Simulation summary

formula	symmetry	system	functional	theoretical electronic band gap [eV]
Y4SbTe3S	Cm	on the lattice of Sc4SbTe3S	HSE06 hybrid DFT	0.00